Simulation summary

Sr3Ga3Ge2SbO14 in P321 was studied in SG4, where its mean atomic volume equals 13.5 Å^3/atom. Within rev-vdW-DF2, W2SSe3 in P-1 is found to have an E_f of -0.56 eV per atom. CdSiPAs in I2_12_12_1 was studied in PBEsol (remark: without LO-TO splitting), where its ω_max(Γ) equals 458 1/cm. Cd2Al2SiGeN6 in P1 was studied in mBJ, where its conduction-band effective mass equals 0.33 m₀. Mg3Hg2ZnS6 in P3m1 was studied in PBEsol, where its hole conductivity effective mass (directional harmonic mean) equals 0.314 m₀, its polycrystalline shear modulus in the Voigt-Reuss-Hill approximation equals 18.19 GPa, its isotropic Young's modulus in the Voigt–Reuss–Hill (VRH) scheme equals 49.61 GPa, its single-crystal elastic constant C11 equals 89.47 GPa and its single-crystal elastic constant C12 equals 47.13 GPa. Within CHGNet 0.3.0 (machine-learned potential), TiSe2 in Fd-3m (using the TiS2 cell parameters) is found to have a lowest zone-centre optic mode frequency (negative when imaginary) of -81.67 1/cm. Within r2SCAN, YIn2AlN4 in I-4 (remark: doubtful) is found to have a hole conductivity effective mass (directional harmonic mean) of 2.127 m₀. Within HSE06, Ba4Se3Te in I4/mmm (-0.5% uniaxial strain along [110]) is found to have a computed minimum direct band gap of 2.632 eV. Within HSE06, Al2Cu in Pmmm (remark: doubtful: it includes the strain energy of another functional's geometry) is found to have an E_f of -0.07 eV per atom. Experimentally, Al2Cu (I4/mcm) has a formation enthalpy of -9.75 kcal/mol (298 K). Within MACE-MPA-0 (machine-learned potential), AgInRuH6 in P312 (using the KInRuH6 cell parameters) (remark: doubtful: a control may not isolate what it is meant to, or may not be quite as described; without LO-TO splitting) is found to have an ω_max(Γ) of 1823 1/cm. SrAl2Te2Se2 in Pnc2 was studied in mTASK, where its conduction-band effective mass equals 0.38 m₀. Within r2SCAN, Cu3Au-type TiPt3 (under 12 GPa) is found to have a computed E_gap of 0.00 eV. Within HSE06, BaAg2SnS2Se2 in C2 is found to have a cell parameter a of 10.89 Å, a lattice constant b of 7.439 Å, a c-axis length of 7.000 Å, a mass per unit volume of 5.285 g/cc, an avg. NN distance rNN of 2.573 Å and a lattice parameter β (conventional cell) of 129.8 degrees. Within WC, Sc2GaN3 in I4/mmm (+2% biaxial strain parallel to (001)) is found to have a computed minimum direct band gap of 0.476 eV. Rb2PdH4 in P4_2/mnm was studied in SOGGA, where its computed E_gap equals 3.07 eV. HfGaAl2 in Fmmm was studied in HSE06, where its D(E) averaged from about 0.4 eV below to about 0.4 eV above EF equals 0.241 states/eV per atom. Ba2Sr2Ti2Te7Se in P1 (under 2 GPa) was studied in PBEsol, where its largest Te–ligand distance in the first coordination shell equals 2.574 Å and its ΔV/V0 equals -6.424 %. HfTi4S10 in C2/m (-0.8% biaxial strain parallel to (001)) was studied in rVV10, where its total energy per atom referenced to zero strain equals 0.882 meV atom⁻¹ and its mean in-plane stress σ∥ (positive = tensile) equals -0.870 GPa. Within HSE06, Zr4C3N in P4/mmm is found to have a D(E) averaged from about 0.2 eV below to about 0.2 eV above EF of 0.166 states/eV per atom. Co3IrGeSi3 in R3 was studied in r²SCAN+rVV10, where its computed E_gap equals 0.00 eV. SrTiNb2O8 in C2/m was studied in HSE06, where its mean atomic volume equals 15.9 Å^3/atom. Hf2SnAs3 in P-4m2 (using the Hf2GeAs3 cell parameters) was studied in r2SCAN (remark: doubtful), where its (ρλ)_c equals 47.21 10⁻¹⁶ Ω m². Within PBEsol, K3TeO4Cl in P-43m (remark: without LO-TO splitting) is found to have an ω_max(Γ) of 760 1/cm. Within LDA, In3AlSbAs3 in Cm (remark: doubtful: it includes the strain energy of another functional's geometry) is found to have an E_f of -0.20 eV per atom.